Y₄GeTe₄ (space group No. 12), interstitial H atom | HSE | (+/0) defect level above the top of the valence band: 0.17 eV | (+/0) defect level below the bottom of the conduction band: 0.00 eV
InAl7N8 (space group Cm), interstitial Al | r2SCAN with HSE06 band edges | (+/0) defect level above the top of the valence band: 4.47 eV | (+/0) defect level below the bottom of the conduction band: 0.06 eV
Sr2ZnP2 (space group Ibam), interstitial Sr | r2SCAN+rVV10 with HSE06 band edges (remark: further charges may be stable) | (2+/+) defect level above the top of the valence band: 1.29 eV | (2+/+) defect level below the bottom of the conduction band: 0.11 eV | (+/0) defect level above the top of the valence band: 1.37 eV | (+/0) defect level below the bottom of the conduction band: 0.03 eV
quartz (silicon(IV) oxide) (space group No. 154), N at the O position next to an interstitial Na atom | PBE0 (remark: the host may rearrange around N_O–Na_i(-2); some electrons of N_O–Na_i(-2) may be the host's own) | (0/2-) defect level above the top of the valence band: 7.91 eV
SrSi7N10 (space group Pc), N vacancy, site 2a at 0.63 0.13 0.3 | r2SCAN with HSE06 band edges (remark: further charges may be stable) | (3+/+) defect level above the top of the valence band: 1.22 eV | (3+/+) defect level below the bottom of the conduction band: 4.11 eV | (+/0) defect level above the top of the valence band: 2.97 eV | (+/0) defect level below the bottom of the conduction band: 2.35 eV | (0/-) defect level above the top of the valence band: 3.24 eV | (0/-) defect level below the bottom of the conduction band: 2.08 eV
gallium mononitride (GaN), Ge at the Ga position next to Mn at the Ga position | r²SCAN | (2+/+) defect level above the top of the valence band: 0.38 eV | (+/0) defect level above the top of the valence band: 1.01 eV
Ruddlesden-Popper distrontium stannate (space group No. 139), Li at the Sr position | DD-RSH-CAM | (+/0) defect level above the top of the valence band: 1.86 eV | (+/0) defect level below the bottom of the conduction band: 4.17 eV | (0/-) defect level above the top of the valence band: 2.25 eV | (0/-) defect level below the bottom of the conduction band: 3.78 eV
LaMg₃Bi₃ (space group No. 148), Zr at the La position | r2SCAN+rVV10 with HSE06 band edges (remark: further charges may be stable) | (+/0) defect level above the top of the valence band: 0.49 eV | (+/0) defect level below the bottom of the conduction band: 0.55 eV | (0/-) defect level above the top of the valence band: 0.87 eV | (0/-) defect level below the bottom of the conduction band: 0.17 eV
B-Ta2O5 (space group C2/c), Mo on Ta's site | HSE | (2-/3-) defect level above the top of the valence band: 4.65 eV | (2-/3-) defect level below the bottom of the conduction band: 0.06 eV
TiGe2O6 (space group C2/c), Cl on O's site, site 8f at 0.13 0.48 0.94 | HSE (remark: further charges may be stable) | (+/0) defect level above the top of the valence band: 4.11 eV | (+/0) defect level below the bottom of the conduction band: 1.01 eV | (0/-) defect level above the top of the valence band: 4.38 eV | (0/-) defect level below the bottom of the conduction band: 0.74 eV
Cd2B2O5 (space group P-1), Mn on Cd's site | HSE | (2+/+) defect level above the top of the valence band: 0.23 eV | (2+/+) defect level below the bottom of the conduction band: 4.13 eV | (+/0) defect level above the top of the valence band: 1.87 eV | (+/0) defect level below the bottom of the conduction band: 2.49 eV
rhombohedral gallium(III) fluoride, S at the F position | HSE (remark: further charges may be stable) | (3+/+) defect level above the top of the valence band: 2.76 eV | (3+/+) defect level below the bottom of the conduction band: 4.99 eV | (+/0) defect level above the top of the valence band: 3.99 eV | (+/0) defect level below the bottom of the conduction band: 3.75 eV | (0/-) defect level above the top of the valence band: 5.59 eV | (0/-) defect level below the bottom of the conduction band: 2.16 eV
4M-yttrium selenide fluoride, Se self-interstitial | HSE | (0/2-) defect level above the top of the valence band: 2.08 eV | (0/2-) defect level below the bottom of the conduction band: 0.98 eV
baddeleyite (zirconium oxide), Sc at the Zr position next to Ti at the Zr position | PBE0 | (0/-) defect level above the top of the valence band: 0.95 eV | (-/2-) defect level above the top of the valence band: 4.35 eV
pyrite-type RuS2 (space group Pa-3), P on S's site | r2SCAN with HSE06 band edges (remark: further charges may be stable) | (0/-) defect level above the top of the valence band: 0.06 eV | (0/-) defect level below the bottom of the conduction band: 1.68 eV
Li₄WO₅ (space group No. 2), Ta at the W position | HSE | (0/-) defect level above the top of the valence band: 0.97 eV | (0/-) defect level below the bottom of the conduction band: 4.09 eV
Pa₃Rh₃Sb₄ (space group No. 220), Te at the Sb position | DD-RSH-CAM (remark: further charges may be stable) | (+/0) defect level above the top of the valence band: 0.25 eV | (+/0) defect level below the bottom of the conduction band: 0.48 eV
Ba₃Al₃As₅ (space group No. 167), K at the Ba position, 12c position, (x, y, z) = (0, 0, 0.1) | r2SCAN+rVV10 with HSE06 band edges | (0/-) defect level above the top of the valence band: 0.11 eV | (0/-) defect level below the bottom of the conduction band: 1.84 eV
ZnTi(BO₃)₂ (space group No. 14), B vacancy | HSE (remark: further charges may be stable) | (2+/+) defect level above the top of the valence band: 1.27 eV | (2+/+) defect level below the bottom of the conduction band: 3.12 eV | (+/0) defect level above the top of the valence band: 1.61 eV | (+/0) defect level below the bottom of the conduction band: 2.78 eV | (0/3-) defect level above the top of the valence band: 2.09 eV | (0/3-) defect level below the bottom of the conduction band: 2.30 eV
scheelite-type calcium selenate, Cl at the O position | HSE | (+/0) defect level above the top of the valence band: 3.16 eV | (+/0) defect level below the bottom of the conduction band: 2.62 eV | (0/-) defect level above the top of the valence band: 3.35 eV | (0/-) defect level below the bottom of the conduction band: 2.43 eV
ordered Mg₀.₅Zn₀.₅S (space group No. 26), Al at the Mg position | r2SCAN with HSE06 band edges | (+/0) defect level above the top of the valence band: 3.82 eV | (+/0) defect level below the bottom of the conduction band: 0.06 eV | (0/-) defect level above the top of the valence band: 3.84 eV | (0/-) defect level below the bottom of the conduction band: 0.05 eV
Y₄Hf₃O₁₂ (space group No. 2), Al at the Hf position, 2i Wyckoff site with reduced coordinates (0.49, 0.99, 0.75) | HSE | (0/-) defect level above the top of the valence band: 1.28 eV | (0/-) defect level below the bottom of the conduction band: 4.84 eV
HT-clinoenstatite magnesium metasilicate, Si-on-Mg antisite, Wyckoff 4e, x = 0, y = 0.1, z = 0.25 | HSE (remark: further charges may be stable) | (2+/0) defect level above the top of the valence band: 4.53 eV | (2+/0) defect level below the bottom of the conduction band: 2.06 eV
ordered Hg₀.₄Cd₀.₄Zn₀.₂Te (space group No. 119), Cd vacancy | r2SCAN+rVV10 with HSE06 band edges (remark: further charges may be stable) | (0/2-) defect level above the top of the valence band: 0.16 eV | (0/2-) defect level below the bottom of the conduction band: 0.72 eV